First-principles data

r2SCAN+rVV10 predicts that a C dangling bond (backed by three Si) near the interface of SiO2 on 4H-SiC(11-20) (0.8 Å into the 4H-SiC from interface 1, total charge 0, reaction: C• + H2 → C-H + H) (remark: one path at one site in one model; the same calculation in HSE06 missed its lab check) has a forward barrier of 0.34 eV, a reverse barrier of 0.37 eV and a reaction energy (final less initial state) of -0.03 eV.